DFT results

| compound | symmetry | method | remark | result |
|---|---|---|---|---|
| EuBaI₂Br₂ | P2/c, No. 13 | r2SCAN+rVV10 | - | computed least direct gap 1.62 eV; computed band gap with spin-orbit coupling 1.33 eV |
| V₅CdK₄O₁₅Cl | P4, No. 75 | r²SCAN | - | computed least direct gap 2.46 eV |
| AgTaO2F2 | P21/m | HSE06 | - | computed least direct gap 4.52 eV; computed band gap with spin-orbit coupling 4.27 eV; computed least direct gap with spin-orbit coupling 4.43 eV |
| AgKPS₃ | C2/m, No. 12 | HSE06 | - | computed least direct gap 2.57 eV; computed band gap with spin-orbit coupling 2.54 eV |
| CaHfF6 | Cmme | HSE06 | - | computed least direct gap 9.53 eV; computed band gap with spin-orbit coupling 9.51 eV; computed least direct gap with spin-orbit coupling 9.51 eV |
| C8H24Cl2N2O | C2/c | HSE06 | - | computed least direct gap 6.93 eV; computed band gap with spin-orbit coupling 6.90 eV |
| Na3NdTb2S6 | C2/m | r²SCAN | 4f levels left out | computed least direct gap 2.91 eV |
| C₇H₁₀N₂O₂ | P-1, No. 2 | HSE06 | - | computed least direct gap 5.88 eV; computed band gap with spin-orbit coupling 5.86 eV |